First-principles data

According to DFT (PBEsol), Li<sub>2</sub>Ba<sub>2</sub>ZrS<sub>5</sub> in C2/m (-0.5% biaxial strain parallel to (001)) (remark: doubtful) has a low-frequency dielectric constant of 28.3.
At the DFT (PBEsol) level, Na2GeMoN4 in I-4 shows a low-frequency dielectric constant of 13.2.
At the DFT (PBEsol) level, CsCdGaCl<sub>6</sub> in P312 (lattice fixed to that of CsPbGaCl<sub>6</sub>) shows a low-frequency dielectric constant of 9.0.
At the r2SCAN meta-GGA level, AgCu<sub>2</sub>PS<sub>4</sub> in Pmn2<sub>1</sub> (-1.6% biaxial strain parallel to (001)) shows a low-frequency dielectric constant of 9.4.
According to r2SCAN meta-GGA, HgZn<sub>4</sub>S<sub>5</sub> in I-4 (+1.6% biaxial strain parallel to (001)) has a low-frequency dielectric constant of 10.5.
According to DFT (PBEsol), AuGaS<sub>2</sub> in R-3m has a low-frequency dielectric constant of 14.3.
According to DFT (PBEsol), LiVF6 in Fm-3m has a low-frequency dielectric constant of 7.9.
At the r2SCAN meta-GGA level, SrAgSeCl in P4/nmm shows a low-frequency dielectric constant of 19.2.
According to DFT (PBEsol), CaCl4 in P-1 (on the lattice of SrCl4) has a low-frequency dielectric constant of 11.0.
At the DFT (PBEsol) level, Ba<sub>2</sub>ZnTe<sub>2</sub>F<sub>2</sub> in P-4m2 (applied [001]–[100] shear of +1.12%) shows a low-frequency dielectric constant of 12.9.
According to r2SCAN meta-GGA, Cs2GeF2Cl4 in I4/mmm (at 2 GPa) has a low-frequency dielectric constant of 5.1.
According to DFT (PBEsol), cotunnite-type zirconium(IV) oxide has a low-frequency dielectric constant of 27.2. Measurements on ZrO2 (phase not stated) find a static permittivity of 25.
According to r2SCAN+D3(BJ), orthorhombic ZnSiN2 in Pna21 (-0.5% biaxial strain in the (001) plane) has a low-frequency dielectric constant of 9.1.
According to r2SCAN+D3(BJ)-ATM, BaSnWO6 in P312 (on the lattice of SrSnWO6) has a low-frequency dielectric constant of 14.6.
At the r2SCAN meta-GGA level, CsBeCl<sub>3</sub> in C2/m shows a low-frequency dielectric constant of 5.1.
At the DFT (PBEsol) level, NaGaSTe in Cc shows a low-frequency dielectric constant of 10.5.
At the DFT (PBEsol) level, Cs2KSc3Te6 in C2/m (remark: doubtful) shows a low-frequency dielectric constant of 16.8.
According to r2SCAN meta-GGA, Cu<sub>2</sub>ZnZrSe<sub>4</sub> in I-42m (applied [001]–[100] shear of +3%) (remark: doubtful) has a low-frequency dielectric constant of 12.0.
According to DFT (PBEsol), RbSnH in P2<sub>1</sub>/m (remark: doubtful) has a low-frequency dielectric constant of 11.6.
At the r2SCAN meta-GGA level, MgLu<sub>2</sub>GeO<sub>6</sub> in R3 shows a low-frequency dielectric constant of 13.4.
At the DFT-LDA level, Mg2C in Fm-3m (+2.25% biaxial strain in the (110) plane) shows a low-frequency dielectric constant of 17.5.
According to r2SCAN meta-GGA, MgZn2O3 in Cmc21 has a low-frequency dielectric constant of 7.6.
According to DFT (PBEsol), rhombohedral RbK2YI6 in R-3 has a low-frequency dielectric constant of 6.1.
According to r2SCAN meta-GGA, Na2InGaS4 in I-4 has a low-frequency dielectric constant of 7.6.
According to r2SCAN+D3(BJ), MgGa2HfO6 in R3 has a low-frequency dielectric constant of 14.6.
According to DFT (PBEsol), K<sub>2</sub>NaLiS<sub>2</sub> in P-4m2 has a low-frequency dielectric constant of 9.8.
According to DFT (PBEsol), MgZn<sub>3</sub>Se<sub>4</sub> in P3m1 has a low-frequency dielectric constant of 9.5.
At the DFT (PBEsol) level, GaNbF6 in Fm-3m shows a low-frequency dielectric constant of 10.7.
According to r2SCAN meta-GGA, alpha-trisilicon tetranitride (applied [0001]–[11-20] shear of +6.75%) has a low-frequency dielectric constant of 7.8. Measurements on unstrained Si3N4 (α, P31c) find a static permittivity of 7.68 (CVD, at 35 GHz, density 3.15 g/cm3).
According to DFT (PBEsol), ZnGa<sub>2</sub>SnN<sub>4</sub> in I-4 (remark: doubtful) has a low-frequency dielectric constant of 12.3.
According to DFT (PBEsol), AgAlTe<sub>2</sub> (silver aluminum ditelluride) in I-42d (-1.6% [110] uniaxial strain) (remark: doubtful) has a low-frequency dielectric constant of 10.9.
At the DFT (PBEsol) level, TaNO in C2/m (-3% [001] uniaxial strain) shows a low-frequency dielectric constant of 39.7.